ZnMnCrO4 [P43] by HSE06 → theoretical E$_g$ (direct) 2.56 eV
CsKTeBr4 [Pmmm] by HSE06 → theoretical E$_g$ (direct) 2.05 eV
CsRbO [#62] by HSE06 → theoretical E$_g$ (direct) 3.57 eV
NaFePO4 [Pnma] by r2SCAN+U → theoretical E$_g$ (direct) 3.38 eV